{"compound": "amorphous indium gallium zinc oxide with an atomic ratio of In:Ga:Zn = 1:3:2", "system": "O vacancy (charge +1; the missing O was bonded to 2 In, 1 Ga and 1 Zn; nearest metals In at 1.7 Å, Ga at 1.8 Å, Zn at 2.6 Å, In at 2.6 Å and Ga at 3.7 Å)", "method": "LAK on r2SCAN geometries", "remark": "not checked against measurements; a learned potential made the glass; this form is never the stable one in HSE06", "overall ESR hyperfine broadening from In, Ga and H nuclei (standard deviation σ) [mT]": 305.3, "rms width of the whole ESR spectrum from In, Ga and H hyperfine coupling with the dominant nucleus omitted [mT]": 8.5, "spin delocalization (participation ratio, fraction of the ~170-atom cell)": 0.048}
{"compound": "a-InGaZnO₄ at a low density of 5.24 g/cm³", "system": "O vacancy holding one H (charge 0; as H on metal; the missing O was bonded to 2 In and 1 Zn; nearest metals In at 1.8 Å, In at 1.9 Å, Zn at 2.2 Å, Zn at 2.5 Å and In at 3.5 Å)", "method": "LAK on r2SCAN geometries", "remark": "not checked against measurements; a learned potential made the glass; this form is never the stable one in HSE06", "overall ESR hyperfine broadening from In, Ga and H nuclei (standard deviation σ) [mT]": 285.2, "rms width of the whole ESR spectrum from In, Ga and H hyperfine coupling with the dominant nucleus omitted [mT]": 56.8, "spin delocalization (participation ratio, fraction of the ~170-atom cell)": 0.053}
{"compound": "amorphous In-Ga oxide (In:Ga = 1:2)", "system": "O vacancy (charge +1; the missing O was bonded to 1 In and 2 Ga; nearest metals Ga at 1.5 Å, Ga at 2.1 Å, In at 2.2 Å, Ga at 3.4 Å and Ga at 3.4 Å)", "method": "HSE06 on r2SCAN geometries", "remark": "not checked against measurements; a learned potential made the glass; this form is never the stable one in HSE06", "overall ESR hyperfine broadening from In, Ga and H nuclei (standard deviation σ) [mT]": 186.5, "rms width of the whole ESR spectrum from In, Ga and H hyperfine coupling with the dominant nucleus omitted [mT]": 32.2, "spin delocalization (participation ratio, fraction of the ~180-atom cell)": 0.041}
{"compound": "amorphous indium gallium zinc oxide with an atomic ratio of In:Ga:Zn = 1:3:6", "system": "interstitial H (charge 0; as H on metal; nearest metals Zn at 1.8 Å, Zn at 1.8 Å, Ga at 2.4 Å, Ga at 2.7 Å and Zn at 3.0 Å)", "method": "LAK on r2SCAN geometries", "remark": "not checked against measurements; a learned potential made the glass; the structure isn't a minimum in HSE06; this form is never the stable one in HSE06", "overall ESR hyperfine broadening from In, Ga and H nuclei (standard deviation σ) [mT]": 14.7, "rms width of the whole ESR spectrum from In, Ga and H hyperfine coupling with the dominant nucleus omitted [mT]": 1.7, "spin delocalization (participation ratio, fraction of the ~150-atom cell)": 0.050}
{"compound": "amorphous Ga-Zn oxide (Ga:Zn = 2:1)", "system": "interstitial H (charge 0; with a neutral H atom or a hole on O)", "method": "HSE06 on r2SCAN geometries", "remark": "not checked against measurements; a learned potential made the glass; such forms are almost never the stable ones; some sites aren't minima in HSE06", "σ of the entire EPR pattern (In, Ga and H hfs), avg. of 4 sites [mT]": 16.2, "standard deviation σ of the entire electron paramagnetic resonance spectrum due to indium, gallium and hydrogen hyperfine splittings, smallest of 4 sites [mT]": 9.4, "total In, Ga and H hyperfine broadening of the ESR signal (1σ), highest of 4 sites [mT]": 18.7, "1σ dispersion across 4 sites of the root-mean-square width of the complete electron paramagnetic resonance spectrum from In, Ga and H hyperfine couplings [mT]": 4.5}
{"compound": "amorphous indium gallium zinc oxide with an atomic ratio of In:Ga:Zn = 2:1:2", "system": "interstitial H (charge 0; as H on metal; nearest metals Zn at 1.7 Å, Zn at 2.8 Å, Ga at 2.9 Å, In at 3.2 Å and In at 3.3 Å)", "method": "r²SCAN", "remark": "not checked against measurements; a learned potential made the glass; the structure isn't a minimum in HSE06; this form is never the stable one in HSE06", "overall ESR hyperfine broadening from In, Ga and H nuclei (standard deviation σ) [mT]": 18.3, "rms width of the whole ESR spectrum from In, Ga and H hyperfine coupling with the dominant nucleus omitted [mT]": 5.0, "spin delocalization (participation ratio, fraction of the ~160-atom cell)": 0.034}
{"compound": "amorphous indium gallium zinc oxide with an atomic ratio of In:Ga:Zn = 3:1:2", "system": "O vacancy (charge +1; the missing O was bonded to 1 In, 1 Ga and 2 Zn; nearest metals Ga at 2.0 Å, Zn at 2.1 Å, Zn at 2.3 Å, In at 2.6 Å and Ga at 3.3 Å)", "method": "LAK on r2SCAN geometries", "remark": "not checked against measurements; a learned potential made the glass; this form is never the stable one in HSE06", "overall ESR hyperfine broadening from In, Ga and H nuclei (standard deviation σ) [mT]": 22.7, "rms width of the whole ESR spectrum from In, Ga and H hyperfine coupling with the dominant nucleus omitted [mT]": 7.7, "spin delocalization (participation ratio, fraction of the ~170-atom cell)": 0.073}
{"compound": "amorphous indium gallium zinc oxide with an atomic ratio of In:Ga:Zn = 1:2:1", "system": "O vacancy (charge +1; the missing O was bonded to 3 In and 1 Ga; nearest metals In at 2.4 Å, In at 2.4 Å, In at 2.6 Å, Ga at 2.9 Å and Zn at 3.1 Å)", "method": "LAK on r2SCAN geometries", "remark": "not checked against measurements; a learned potential made the glass; it may ionize in a larger cell; this form is never the stable one in HSE06", "overall ESR hyperfine broadening from In, Ga and H nuclei (standard deviation σ) [mT]": 557.2, "rms width of the whole ESR spectrum from In, Ga and H hyperfine coupling with the dominant nucleus omitted [mT]": 55.2, "spin delocalization (participation ratio, fraction of the ~170-atom cell)": 0.043}